RPBE on rescaled rev-vdW-DF2 geometries run on interstitial H atom beneath the Ru(0001) surface, the most weakly bound atom of an adsorbed layer of 10.5 H atoms/nm² (6 per cell), with the others left on the surface, most stable site up to 2.15 Å deep (remark: the same calculation in rev-vdW-DF2 missed its lab check on pure metals; reference state: metastable, as a structure with another adatom moved lies lower) finished: energy with respect to surface-adsorbed H = 0.82 eV
r2SCAN + harmonic transition-state theory run on an O vacancy near the interface of amorphous HfO2 on amorphous In3GaZn2O8, 2.0 Å into the amorphous In3GaZn2O8 from interface 2, total charge +1, reaction: H in the O vacancy → the vacancy + H on a nearby anion (remark: one path at one site in one model; may include a change elsewhere in the stack; an end point may not be fully relaxed; only H's modes are counted; no tunnelling; not checked against measurements) finished: KIE (k_H/k_D) of the forward reaction at 125 °C = 1.8, KIE (k_H/k_D) of the forward reaction at 400 °C = 1.6, H/D KIE for the reverse step at 125 °C = 5.1, H/D KIE for the reverse step at 400 °C = 2.7